{"formula": "m-ZrO2", "case": "Co dopant on a Zr site, charge +1, spin 2, about C1 symmetry, nucleus: O with 1 Co at 1.73 Å and 2 Zr at 2.25 to 2.26 Å, 1.73 Å from the atom with the most spin", "xc": "r2SCAN on HSE06 geometries", "remark": "a lower, rearranged state exists; the ground state is unsure; in a test radical the isotropic part was over 25% off the all-electron value", "Fermi contact hyperfine coupling a_iso of ¹⁷O [MHz]": -14.7, "electron–nuclear dipolar coupling constant T for ¹⁷O (A∥ = A_iso + 2T) [MHz]": -8.11}
{"formula": "HfZrO4", "sg": "Pc", "case": "Ti dopant on a Hf site neighboring a F dopant on an O site, polar orthorhombic phase, Hf and Zr in alternate (001) planes, charge -1, spin 1, on the O site with 2 Hf and 1 Zr at a mean 2.11 Å, about C1 symmetry, nucleus: O with 2 Zr at 2.09 to 2.21 Å, 1 Hf at 2.13 Å and 1 Ti at 2.22 Å, 2.22 Å from the atom with the most spin", "xc": "DD-PBE0 on HSE06 geometries", "Fermi contact hyperfine coupling a_iso of ¹⁷O [MHz]": 1.07, "electron–nuclear dipolar coupling constant T for ¹⁷O (A∥ = A_iso + 2T) [MHz]": -0.95, "e²qQ/h for ¹⁷O [MHz]": -1.20, "local spin population from Voronoi analysis [electrons]": 0.038}
{"formula": "β-Ga2O3", "sg": "C2/m", "case": "F on O's site next to Mg on Ga's site, charge +1, spin 1/2, on the O site with 3 Ga at a mean 1.91 Å and the Ga site with 6 O at a mean 2.00 Å, about C1 symmetry, nucleus: O with 2 Ga at 1.82 Å and 1 Mg at 1.96 Å, 2.84 Å from the atom with the most spin", "xc": "DD-PBE0 on HSE06 geometries", "Fermi contact hyperfine coupling a_iso of ¹⁷O [MHz]": -6.05, "electron–nuclear dipolar coupling constant T for ¹⁷O (A∥ = A_iso + 2T) [MHz]": -5.26, "e²qQ/h for ¹⁷O [MHz]": 5.57, "local spin population from Voronoi analysis [electrons]": 0.028}
{"formula": "tetragonal SrTiO3", "sg": "I4/mcm", "case": "Co dopant on a Ti site, charge +1, spin 1, about C1 symmetry, nucleus: O with 1 Co at 1.76 Å, 1 Ti at 2.25 Å and 4 Sr at 2.68 to 2.81 Å, 1.76 Å from the atom with the most spin", "xc": "HSE06", "remark": "a lower, rearranged state exists; some of the distortion may be the host's own", "Fermi contact hyperfine coupling a_iso of ¹⁷O [MHz]": -13.8, "electron–nuclear dipolar coupling constant T for ¹⁷O (A∥ = A_iso + 2T) [MHz]": 14.1, "e²qQ/h for ¹⁷O [MHz]": -5.49, "EFG asymmetry parameter η": 0.06, "local spin population from Voronoi analysis [electrons]": 0.255, "s-orbital spin population in the atom's PAW sphere [electrons]": 0.005}
{"formula": "alpha-Al2O3", "sg": "R-3c", "case": "Al-site vacancy neighboring a Ga dopant on an Al site, charge -2, spin 1/2, about C1 symmetry, nucleus: O with 3 Al at 1.86 to 2.00 Å, with the most spin", "xc": "HSE06", "Fermi contact hyperfine coupling a_iso of ¹⁷O [MHz]": -52.6, "electron–nuclear dipolar coupling constant T for ¹⁷O (A∥ = A_iso + 2T) [MHz]": -123, "e²qQ/h for ¹⁷O [MHz]": -13.0, "EFG asymmetry parameter η": 0.23, "local spin population from Voronoi analysis [electrons]": 0.793, "s-orbital spin population in the atom's PAW sphere [electrons]": 0.012}
{"formula": "monoclinic HfO2", "sg": "P21/c", "case": "Zr on Hf's site next to interstitial Cu, charge 0, spin 1/2, about C1 symmetry, nucleus: O with 3 Hf at 2.12 to 2.22 Å and 1 Zr at 2.32 Å, 2.32 Å from the atom with the most spin", "xc": "DD-PBE0 on HSE06 geometries", "remark": "this charge is never the stable one", "Fermi contact hyperfine coupling a_iso of ¹⁷O [MHz]": -10.5, "electron–nuclear dipolar coupling constant T for ¹⁷O (A∥ = A_iso + 2T) [MHz]": -6.85, "e²qQ/h for ¹⁷O [MHz]": -0.49, "local spin population from Voronoi analysis [electrons]": 0.059}
{"formula": "hafnon (HfSiO4)", "case": "Y dopant on a Hf site neighboring a Si-on-Hf antisite defect, charge -2, spin 1/2, about C1 symmetry, nucleus: O with 1 Si at 1.59 Å and 1 Hf at 2.08 Å, 2.72 Å from the atom with the most spin", "xc": "HSE06", "Fermi contact hyperfine coupling a_iso of ¹⁷O [MHz]": -63.6, "electron–nuclear dipolar coupling constant T for ¹⁷O (A∥ = A_iso + 2T) [MHz]": -5.27, "e²qQ/h for ¹⁷O [MHz]": -2.65, "EFG asymmetry parameter η": 0.31, "local spin population from Voronoi analysis [electrons]": 0.053, "s-orbital spin population in the atom's PAW sphere [electrons]": 0.007}
{"formula": "MgO", "sg": "Fm-3m", "case": "Ti dopant on a Mg site neighboring a Ga dopant on a Mg site, charge -1, spin 1, about C2v symmetry, nucleus: O with 5 Mg at 2.03 to 2.11 Å and 1 Ti at 2.20 Å, 2.2 Å from the atom with the most spin, mean of 2 alike", "xc": "PBEsol on HSE06 geometries", "Fermi contact hyperfine coupling a_iso of ¹⁷O [MHz]": 1.70, "electron–nuclear dipolar coupling constant T for ¹⁷O (A∥ = A_iso + 2T) [MHz]": 2.07, "e²qQ/h for ¹⁷O [MHz]": -0.55, "local spin population from Voronoi analysis [electrons]": 0.066}
{"formula": "wurtzite ZnO", "case": "In dopant on a Zn site neighboring a Cu dopant on a Zn site, charge +1, spin 1/2, about C1 symmetry, nucleus: O with 1 Cu at 1.91 Å and 3 Zn at 1.96 to 1.99 Å, 1.91 Å from the atom with the most spin", "xc": "r2SCAN on HSE06 geometries", "remark": "in a test radical the isotropic part was over 25% off the all-electron value", "Fermi contact hyperfine coupling a_iso of ¹⁷O [MHz]": -16.9, "electron–nuclear dipolar coupling constant T for ¹⁷O (A∥ = A_iso + 2T) [MHz]": -12.8}
{"formula": "zircon-type ZrSiO4", "case": "H interstitial defect neighboring a H interstitial defect, charge +1, spin 1/2, about C1 symmetry, nucleus: O with 1 Si at 1.61 Å and 2 Zr at 2.16 to 2.21 Å, 2.16 Å from the atom with the most spin", "xc": "DD-PBE0 on HSE06 geometries", "remark": "this charge is never the stable one", "Fermi contact hyperfine coupling a_iso of ¹⁷O [MHz]": 1.87, "electron–nuclear dipolar coupling constant T for ¹⁷O (A∥ = A_iso + 2T) [MHz]": -2.33, "local spin population from Voronoi analysis [electrons]": 0.040}
{"formula": "hexagonal La2O3", "sg": "P-3m1", "case": "Co dopant on a La site, charge 0, spin 2, about Cs symmetry, nucleus: O with 1 Co at 1.95 Å and 3 La at 2.35 to 2.36 Å, 1.95 Å from the atom with the most spin", "xc": "r2SCAN on HSE06 geometries", "remark": "in a test radical the isotropic part was over 25% off the all-electron value", "Fermi contact hyperfine coupling a_iso of ¹⁷O [MHz]": -15.6, "electron–nuclear dipolar coupling constant T for ¹⁷O (A∥ = A_iso + 2T) [MHz]": -4.86}
{"formula": "rutile GeO2", "case": "Ga dopant on a Ge site, charge 0, spin 1/2, about Cs symmetry, nucleus: O with 2 Ge at 1.84 to 1.86 Å and 1 Ga at 1.95 Å, 2.75 Å from the atom with the most spin, mean of 2 alike", "xc": "DD-PBE0 on HSE06 geometries", "Fermi contact hyperfine coupling a_iso of ¹⁷O [MHz]": -2.74, "electron–nuclear dipolar coupling constant T for ¹⁷O (A∥ = A_iso + 2T) [MHz]": -3.99, "e²qQ/h for ¹⁷O [MHz]": 7.26, "local spin population from Voronoi analysis [electrons]": 0.020}
{"formula": "cubic Y2O3", "sg": "Ia-3", "case": "Ge on Y's site next to a vacancy of O, charge -2, spin 1/2, on the Y site with 6 O at a mean 2.28 Å, about C1 symmetry, nucleus: O with 4 Y at 2.19 to 2.32 Å, 3.43 Å from the atom with the most spin", "xc": "r2SCAN on HSE06 geometries", "remark": "in a test radical the isotropic part was over 25% off the all-electron value", "Fermi contact hyperfine coupling a_iso of ¹⁷O [MHz]": -11.4, "electron–nuclear dipolar coupling constant T for ¹⁷O (A∥ = A_iso + 2T) [MHz]": -2.82}